{"formula": "TaZrC", "sg": "P3m1", "xc": "HSE06", "calculated band gap E_g [eV]": 0.00}
{"formula": "Sc2HfN2", "sg": "Immm", "xc": "LDA", "average volume per atom [Å³ per atom]": 13.3}
{"formula": "CsRbV2N4", "sg": "F-43m", "case": "-1% uniaxial strain along [110]", "xc": "HSE06", "average volume per atom [Å³ per atom]": 17.4}
{"formula": "Mg5Ni", "sg": "P4/mmm", "xc": "PBEsol", "room-temperature resistivity [μΩ cm]": 5.7}
{"formula": "Zn2GeSiN4", "sg": "I-4", "xc": "PBEsol", "formation energy [eV atom⁻¹]": -0.59}
{"formula": "SrYZn2Ga2", "sg": "P-3m1", "xc": "PBEsol", "remark": "without LO-TO splitting", "highest optical phonon frequency at Γ [1/cm]": 211}
{"formula": "Sc2RuAl", "sg": "Fm-3m", "xc": "PBEsol", "average volume per atom [Å³ per atom]": 17.3}
{"formula": "Ti2MoNi", "sg": "P4/mmm", "xc": "PBEsol", "remark": "without LO-TO splitting", "highest optical phonon frequency at Γ [1/cm]": 314}